{"formula": "an extra Ni atom in amorphous La2Hf2O7", "case": "charge +1, mean over cells' lowest sites", "xc": "r2SCAN meta-GGA", "remark": "a learned potential made the glass", "Bader charge of Ni [e]": 0.68, "spin moment of the whole cell (N↑ − N↓) [Bohr magnetons]": 1}
{"formula": "Mn_4 on the α-cristobalite SiO2(101) surface, surface F concentration 4.9 nm⁻²", "case": "adsorption only, no surface reaction", "xc": "rev-vdW-DF2", "remark": "the same calculation in r2SCAN+rVV10 missed its lab check; rests on an intact structure that is metastable against reacting with the surface; the flat form isn't level", "energy of the heaped or upright form relative to the flat-lying form [eV]": 0.46}
{"formula": "cubic yttrium sesquioxide", "case": "vacancy–Al defect pair (V_O–Al_Y), charge -1, spin 1/2, on the Y site with 6 O at a mean 2.28 Å, about C1 symmetry, nucleus: Al with 2 O at 1.80 to 1.81 Å, part of the defect, 3.31 Å from the atom with the most spin", "xc": "PBEsol on HSE06 geometries", "remark": "the isotropic part lacks core polarization", "isotropic hyperfine parameter a for ²⁷Al [MHz]": -59.5, "²⁷Al anisotropic hyperfine constant b (A∥ = a + 2b) [MHz]": 13.3}
{"formula": "zinc-blende GaP", "sg": "F-43m", "case": "Pt on Ga's site, charge +1, spin 1, about Cs symmetry, nucleus: Pt with 4 P at 2.31 to 2.34 Å, part of the defect and with the most spin", "xc": "PBEsol on HSE06 geometries", "remark": "transition-metal guests' couplings missed their lab check; the ground state is unsure; much of the isotropic part may be the PAW potential's error; the orbital term is left out, and may be large", "isotropic hyperfine interaction a_iso with platinum-195 [MHz]": -244}
{"formula": "α-Al2O3", "sg": "R-3c", "case": "Ca on Al's site next to Hf on Al's site, in its lowest form at each charge", "xc": "r2SCAN meta-GGA", "remark": "not checked against measurements", "(0/-1) acceptor level above the valence band [eV]": 6.32, "pressure coefficient of ε(0/-1) − EV [meV/GPa]": 14, "pressure derivative of the (0/-1) level depth below the conduction-band minimum [meV/GPa]": 36}
{"formula": "monoclinic HfO2", "sg": "P21/c", "case": "Sc on Hf's site next to interstitial Cu, charge +2", "xc": "r2SCAN meta-GGA", "remark": "such values missed their lab check", "O 1s XPS binding energy shift from the pristine host (initial-state approximation, one atom 3.0 Å away from the defect center) [eV]": 0.34, "O 1s XPS binding energy shift from the pristine host (initial-state approximation, one atom 3.2 Å away from the defect center) [eV]": 0.27, "O 1s XPS binding energy shift from the pristine host (initial-state approximation, one atom 3.6 Å away from the defect center) [eV]": 0.51, "O 1s XPS binding energy shift from the pristine host (initial-state approximation, one atom 4.1 Å away from the defect center) [eV]": 0.51, "O 1s XPS binding energy shift from the pristine host (initial-state approximation, one atom 5.4 Å away from the defect center) [eV]": 0.60}
{"formula": "H2O* → OH* + H* on EtCp-precovered Ir(211) (1.6 EtCp/nm²)", "case": "lateral cell area: 1.82 nm²", "xc": "r²SCAN+rVV10//rev-vdW-DF2", "remark": "the same calculation in rev-vdW-DF2 missed its lab check on clean surfaces' barriers", "ETS − EIS, with the adsorbed reactant as initial state [eV]": 0.57, "reverse activation barrier from the separately adsorbed products [eV]": 1.44}
{"formula": "a-InGaZnO (In:Ga:Zn = 1:3:2)", "case": "O atom (bonded to 2 Ga and 1 Zn; 3.21 Å from the defect) at an O vacancy holding one H (charge -1; as H on metal; the missing O was bonded to 2 Ga and 1 Zn; nearest metals Ga at 1.5 Å, Ga at 1.7 Å, Zn at 2.3 Å, Ga at 3.2 Å and Ga at 3.3 Å)", "xc": "HSE06 on r²SCAN geometries", "remark": "such values missed their lab check; a learned potential made the glass; metals trap two of the electrons, and in HSE06 such forms are almost never as stable as charge +1", "¹⁷O quadrupolar coupling constant C_Q [MHz]": 4.78}
{"formula": "elementary step Al(C2H5)(CH3O)* → Al(C2H5)* + CH3O* on the Al-terminated D0₂₃-ZrAl3(110) slab", "xc": "rev-vdW-DF2", "TS Al···O distance (bond cleavage) [Å]": 2.08, "magnitude of the imaginary vibrational wavenumber at the saddle point, slab kept rigid [cm⁻¹]": 71, "Q_ads^TS (Bader, net) [e]": -0.71, "ΔE_ZPE‡ for the forward reaction [eV]": -0.01}
{"formula": "O interstitial close to the Si(111)/SiO2 interface", "case": "2.9 Å inward from interface 1 in amorphous SiO2, bonded to 1 O + 1 Si at q = 0 and to 2 Si at q = -2", "xc": "HISS", "remark": "one site in one model; one charge is only metastable; includes a wider rearrangement of the stack; the same calculation in HSE06 missed its lab check", "-1/-2 trap level above the silicon valence band edge [eV]": -0.01}
{"formula": "luzonite Ga3AlAs4", "case": "interstitial Au atom (Au_i), atomically ordered alloy, growth limit most favourable to defect formation, gold chemical potential of 0 eV measured from the element", "xc": "r²SCAN with HSE06 band edges", "remark": "a lower state may be missing; not checked against measurements", "formation energy at the VBM for charge state +2 [eV]": 2.16, "formation energy at the VBM for charge state +1 [eV]": 1.68, "formation energy at the VBM for charge state 0 [eV]": 3.16, "formation energy at the VBM for charge state -1 [eV]": 4.12, "defect formation energy at mid-gap [eV]": 2.52}
{"formula": "the reaction Cu(hfac)(cod)* + O* → Cu(cod)* + CF3C(O)2CHC(CF3)O* on Cu(111)", "case": "cod: 1,5-cyclooctadiene, hfac: hexafluoroacetylacetonate", "xc": "harmonic transition-state theory on optB88-vdW//rev-vdW-DF2", "remark": "the same calculation in rev-vdW-DF2 missed its lab check on barriers; the saddle is only one stage's, and another may be higher; a lower minimum lies just before the saddle; DFT didn't follow the whole path", "log10 of the forward rate coefficient in s⁻¹ per surface site at 200 °C, for unit coverages of the reactants": 13.0, "log10 of the forward rate coefficient in s⁻¹ per surface site at 300 °C, for unit coverages of the reactants": 13.0, "log10 of the forward rate coefficient in s⁻¹ per surface site at 400 °C, for unit coverages of the reactants": 13.0}
{"formula": "intermediate in the aqueous cleavage of the Si-Ge bond of SiH(GeH3)(OH)-GeH3 (a cluster model of SiGe) by water (helped by H3PO4)", "case": "3 further explicit waters, etchant at 1 mol/L, direct path with no adduct; at this point: with the bond broken and a new group on the center", "xc": "ωB97M-V/SMD//B3LYP-D4", "IAO charge on the central Si atom [e]": 1.22, "intrinsic atomic orbital (IAO) charge of the departing germanium [e]": -0.34}
{"formula": "amorphous gallium zinc oxide with an atomic Ga:Zn ratio of 5:1", "case": "O atom (of a hydroxyl; neighbours Ga at 1.83 Å (which has 4 O), Ga at 2.06 Å (5 O); H at 0.973 Å; 0.97 Å from the defect) at interstitial H (charge +1; as a hydroxyl; nearest metals Ga at 2.4 Å, Zn at 2.6 Å, Ga at 2.6 Å, Zn at 3.1 Å and Ga at 3.1 Å), broadened by 1 eV, energy scale aligned to the experimental peak of ZnO", "xc": "r²SCAN with half a core hole", "remark": "not checked against measurements; a learned potential made the glass; includes a lasting rearrangement of the glass", "absolute height of the 1st of 2 peaks in the oxygen K-edge absorption spectrum [Mb]": 1.41, "absolute height of the 2nd of 2 peaks in the oxygen K-edge absorption spectrum [Mb]": 1.02}
{"formula": "cassiterite (tin(IV) oxide)", "case": "C on the O site (C_O), charge +3, spin 1/2, about C1 symmetry, nucleus: Sn with 6 O at 1.98 to 2.29 Å, 3.16 Å from the atom with the most spin", "xc": "PBEsol on HSE06 geometries", "remark": "this charge is never the stable one; a lower, rearranged state exists", "Voronoi atomic spin population ρ [electrons]": 0.004}
{"formula": "surface reaction Mo(CH2CHCH2)4_ads → Mo(CH2CHCH2)3(CH2CHCH)_ads + H_ads on Mo(110) with 11.4 × 10¹⁴ cm⁻² of preadsorbed O", "case": "lateral cell area: 1.75 nm²", "xc": "harmonic transition-state theory on optB88-vdW//rev-vdW-DF2", "remark": "the same calculation in rev-vdW-DF2 missed its lab check on clean surfaces' barriers; the layer has a lower arrangement that the search missed; the layer rearranges into a higher form than its reference, and a lower one may exist; a lower path may have been missed; may be too fast, as any rise to the separated fragments isn't counted", "decadic logarithm of the forward rate coefficient in s⁻¹ at 200 °C": -1.4, "decadic logarithm of the forward rate coefficient in s⁻¹ at 300 °C": 1.2, "decadic logarithm of the forward rate coefficient in s⁻¹ at 400 °C": 3.0, "log10 of the unblocked reaction probability per gas-surface encounter at 300 °C (no blocking by the layer)": -5.7}
{"formula": "gaseous ZnCl(hmds)", "case": "name: (bis(trimethylsilyl)amido)chlorozinc", "xc": "binary-encounter-Bethe (BEB) theory on G0W0 levels//ωB97X-D3(BJ)", "remark": "not checked against measurements", "electron collisional ionisation rate coefficient in a Maxwellian plasma with kT_e = 2 eV [m³/s]": 7e-16, "electron collisional ionisation rate coefficient in a Maxwellian plasma with kT_e = 3 eV [m³/s]": 6.2e-15, "electron collisional ionisation rate coefficient in a Maxwellian plasma with kT_e = 5 eV [m³/s]": 4.3e-14, "electron collisional ionisation rate coefficient in a Maxwellian plasma with kT_e = 10 eV [m³/s]": 2.3e-13}
{"formula": "one Cr atom on free-standing pristine monolayer 1H-MoS2, at 4% biaxial tension", "case": "where it lands", "xc": "r²SCAN+rVV10", "Bader charge of Cr [e]": 0.97, "shortest chromium–sulfur distance [Å]": 2.38, "shortest chromium–molybdenum distance [Å]": 2.85}
{"formula": "4H-carborundum", "sg": "P6_3mc, hexagonal", "case": "vacancy–S defect pair (V_C–S_C), first defect on the hexagonal (h) and second on the cubic (k) C site, net magnetic moment 1 μB when the charge is +3 and 0 μB when it is +2", "xc": "r²SCAN + one-dimensional multiphonon theory with HSE06 coupling", "remark": "the pair isn't bound at some charges; from an extrapolated curve; other routes probably dominate; such values missed their lab check badly, and real capture can be far faster", "direct nonradiative multiphonon electron capture cross section at T = 300 K, initial charge state +3 [cm²]": 1.1e-24}
{"formula": "homogeneous gas-phase protolytic reaction between AlCl2F and HCl producing AlCl3 and HF", "xc": "transition-state theory with Eckart tunneling on ωB97M-V//ωB97X-D3(BJ)", "remark": "this method missed its lab check on rates; overstated, as the saddle lies below the reactants", "base-10 logarithm of the high-pressure-limit probability of reaction per collision at 100 °C": -4.0, "base-10 logarithm of the high-pressure-limit probability of reaction per collision at 200 °C": -3.4, "base-10 logarithm of the high-pressure-limit probability of reaction per collision at 300 °C": -3.1, "base-10 logarithm of the high-pressure-limit probability of reaction per collision at 400 °C": -3.1}
{"formula": "an N dangling bond (backed by three Ga) with added F near the interface of SiO2 on the polar faces of Al0.25Ga0.75N", "case": "1.1 Å into the Al0.25Ga0.75N from interface 2, the N face, (000-1), of Al0.25Ga0.75N against SiO2", "xc": "r2SCAN meta-GGA", "remark": "one site in one model; shallow levels aren't counted; a lower structure may be missing; the passivant doesn't stay bonded at the defect; the defect moves or rebonds away from this site; a nearby site is lower; a lower state of another sort isn't counted", "preferred charge state in the p-type limit (Fermi level at the Al0.25Ga0.75N VBM) [e]": 0.00, "lowest-energy charge state with the Fermi level at the Al0.25Ga0.75N CBM [e]": -2}
{"formula": "a shorted capacitor of tetragonal (P4mm) PbTiO3 (001) between RuO2-ended SrRuO3(001) electrodes", "case": "17 cation planes thick, ending in PbO, cubic perovskite SrRuO3 strained to fit the film, abrupt single-domain model, with La in place of all the outermost cations at its top interface, polarized away from the top interface", "xc": "PBEsol on r²SCAN+rVV10 geometries", "remark": "not checked against measurements; sensitive to spin; carriers spilled into the film in r2SCAN+rVV10, so barriers and fields reflect a pinned band edge, not the interface; a band edge is near the Fermi level in r2SCAN+rVV10, so carriers may spill into the film in the reference capacitor", "change in electron barrier height at the top interface relative to the stoichiometric interface [eV]": -0.54}
{"formula": "bare Rh(111)", "case": "ordered monolayer of the amine C12H27N (R-NH2 → RNH2*, R = dodecyl)", "xc": "BEEF-vdW on rev-vdW-DF2 geometries", "remark": "this kind of calculation missed its lab check", "surface coverage that minimizes the energy per molecule (out of 4.02, 4.6 and 5.36) [molecules/nm²]": 4.02}
{"formula": "m-zirconium(IV) oxide", "case": "O–Nb defect pair (O_i–Nb_Zr), charge -2, spin 1/2, about C1 symmetry, nucleus: Zr with 7 O at 2.05 to 2.38 Å, 3.42 Å from the atom with the most spin", "xc": "PBEsol on HSE06 geometries", "remark": "not checked against measurements", "quadrupolar coupling constant of ⁹¹Zr [MHz]": -31.3}
{"formula": "(NH2 + H)/Si(100)-(2×1) at one pair per dimer with all NH2 along the same edge of the row", "case": "reaction N-H* + Si2Cl6 → N-Si(SiCl3)Cl2* + HCl (first ligand exchange; SiCl3 = trichlorosilyl), lateral cell size 1.18 nm²", "xc": "transition-state theory on HSE06-D3(BJ)//r²SCAN+rVV10 with a ωB97M-V cluster correction", "remark": "r2SCAN+rVV10 missed its lab check on barriers", "base-10 logarithm of the forward reaction rate (s⁻¹ per vacant site) for the gaseous reactant at 1 Torr and 200 °C": 3.4, "base-10 logarithm of the forward reaction rate (s⁻¹ per vacant site) for the gaseous reactant at 1 Torr and 300 °C": 2.6, "base-10 logarithm of the forward reaction rate (s⁻¹ per vacant site) for the gaseous reactant at 1 Torr and 400 °C": 2.1}
{"formula": "alpha-Ga2O3", "sg": "R-3c", "case": "Ir on Ga's site", "xc": "r2SCAN meta-GGA", "remark": "the spin is unsure", "unpaired-electron count n_unp at a net charge of +3": 3, "unpaired-electron count n_unp at a net charge of +2": 2, "unpaired-electron count n_unp at a net charge of +1": 1, "unpaired-electron count n_unp at a net charge of 0": 0.0, "local magnetic moment on the Ir atom in charge state +3, within its PAW sphere [Bohr magnetons]": 1.48, "local magnetic moment on the Ir atom in charge state +2, within its PAW sphere [Bohr magnetons]": 1.16}
{"formula": "amorphous indium gallium oxide with an atomic In:Ga ratio of 2:1", "case": "O atom (bonded to 3 In and 1 Ga at 1.89 to 2.28 Å), undefected host, quenched structure no. 8", "xc": "LAK on r²SCAN geometries", "remark": "such values missed their lab check; a learned potential made the glass", "¹⁷O quadrupolar coupling constant C_Q [MHz]": 2.81}
{"formula": "NiCl2(10-14) with an extra NiCl2 formula unit", "case": "reaction Ni* + 2 Cl* + DME(g) → NiCl2(DME)(g) (DME = 1,2-dimethoxyethane) at the added Ni atom (originally bonded to 4 Cl), A = 1.44 nm² per surface cell", "xc": "ωB97M-V//r²SCAN+rVV10", "remark": "not checked against measurements", "total reaction energy per atom removed [eV]": -0.05}
{"formula": "addition reaction WOF4 + HCOOH → W(HCOO)(OH)F4 in the gas phase", "xc": "r²SCAN-D4 on a saddle from the learned potential OrbMol-v2", "remark": "not checked against measurements; DFT didn't confirm this saddle", "relative electronic energy ΔE of the singlet TS (separated reactants as zero) [kJ mol⁻¹]": -5.2}
{"formula": "ferroelectric lithium metaniobate", "case": "Cd on the Nb site (Cd_Nb)", "xc": "HSE06 hybrid DFT", "shortest Cd–O separation, defect charge -3 [Å]": 2.16, "displacement of Cd from the lattice site in charge state -3 [Å]": 0.01}
{"formula": "amorphous phase of La2Si2O7", "case": "one N2 molecule, saddle-point configuration at one amorphous cell's bottleneck, nearest atom 1.68 Å from the bottleneck center in the gas-free matrix, minimum penetrant–matrix distance N–O 2.44 Å", "xc": "r²SCAN+rVV10", "remark": "a learned potential made the glass; bonds of the glass change; what the saddle joins is unconfirmed; the barrier is only a lower bound for its path; one of the path's saddles is unconfirmed, so the barrier may be too low", "guest harm. vib. freq. (highest, glass fixed) [cm⁻¹]": 2390, "2nd highest harmonic normal-mode frequency of the gas species with the glass network fixed [cm⁻¹]": 360, "3rd highest harmonic normal-mode frequency of the gas species with the glass network fixed [cm⁻¹]": 290, "4th highest harmonic normal-mode frequency of the gas species with the glass network fixed [cm⁻¹]": 200, "5th highest harmonic normal-mode frequency of the gas species with the glass network fixed [cm⁻¹]": 190}
{"formula": "aluminium nitride", "case": "Mn on the Al site (Mn_Al), charge -1, spin 5/2, about C3v symmetry, nucleus: Al with 4 N at 1.89 Å, 4.99 Å from the atom with the most spin", "xc": "HSE06 hybrid DFT", "remark": "the isotropic part lacks core polarization", "isotropic hyperfine parameter a for ²⁷Al [MHz]": 1.29, "²⁷Al anisotropic hyperfine constant b (A∥ = a + 2b) [MHz]": 0.25}